| Compound | Case | Method | Remark | Core-level O 1s binding-energy shift (relative to the same atom without the defect) [eV] |
|---|---|---|---|---|
| amorphous InGaZnO4 with an amorphous SiO2 overlayer | O atom (bonded to 1 Ga at 1.92 Å, 2 Zn at 2.09 to 2.12 Å and 1 In at 2.17 Å; 2.8 Å from the defect's centre; 4.4 Å into the amorphous InGaZnO4 from the interface) at an O vacancy (charge 0; 2.2 Å into the amorphous InGaZnO4 from the interface) in a stack | r2SCAN ΔSCF on HSE06 geometries | atoms' shifts narrowly missed their lab check; one small model of the interface | -0.12 |